DFT results

formula & space group & case & method & result \\
\hline
NiW3B4 & Cm, No. 8 & - & MACE-MPA-0 (machine-learned potential) & lowest zone-center optical phonon frequency (negative if imaginary) 84.84 1/cm \\
NaLuO2 & P63/mmc & at 2 GPa & PBEsol & lowest zone-center optical phonon frequency (negative if imaginary) 36.04 1/cm; mean electronic dielectric constant ε∞ 3.743; directionally averaged long-wavelength refractive index 1.935; birefringence n∥ − n⊥ relative to the optic axis -0.261 \\
Sc4As3S & Cmmm & +2% biaxial strain in the (001) plane, other dimensions held & r2SCAN & lowest zone-center optical phonon frequency (negative if imaginary) 113.1 1/cm \\
K2CdBr2Cl2 & C2/m, No. 12 & -0.75% (001) biaxial strain & LDA & lowest zone-center optical phonon frequency (negative if imaginary) 59.74 1/cm \\
LaAlWO6 & P312, No. 149 & - & r2SCAN & lowest zone-center optical phonon frequency (negative if imaginary) 102.0 1/cm; mean electronic dielectric constant ε∞ 4.142; directionally averaged long-wavelength refractive index 2.035 \\
Sr2ZnO3 & Immm, No. 71 & - & rigid-ion Morse (force field) & lowest zone-center optical phonon frequency (negative if imaginary) 74.78 1/cm \\
SrCu2O2 & I4_1/amd, No. 141 & uniaxial strain ∥ [110]: +1.6%, transverse dimensions constant & r2SCAN+D4 & lowest zone-center optical phonon frequency (negative if imaginary) 56.99 1/cm; directionally averaged long-wavelength refractive index 2.353 \\
BSbO4 & F-43m, No. 216 & - & PBEsol & lowest zone-center optical phonon frequency (negative if imaginary) -195.4 1/cm; mean electronic dielectric constant ε∞ 2.843; directionally averaged long-wavelength refractive index 1.686; birefringence n∥ − n⊥ relative to the optic axis 0.000 \\